Calculated properties

With TASK, we obtain for an O vacancy near the interface of SiO2 on 4H-SiC, polar (0001)/(000-1) faces (0.7 Å into the amorphous SiO2 from interface 2, the C face, (000-1), of 4H-SiC against SiO2, at a site bonded to 1 C + 1 Si) (remark: one site in one model; the defect moves or rebonds away from this site; the same calculation in HSE06 missed its lab check) an effective correlation energy U (charge -1) of -0.91 eV.
With HISS, we obtain for amorphous indium gallium oxide (3:1 In:Ga) with one O replaced by N (at an O site originally bonded to Ga at 2.01 Å, In at 2.07 Å, In at 2.08 Å, In at 2.28 Å) (remark: a learned potential made the glass; not checked against measurements, and a related check on crystals missed; a single hole may be bound too weakly; one site in one model) an effective correlation energy U of -0.26 eV.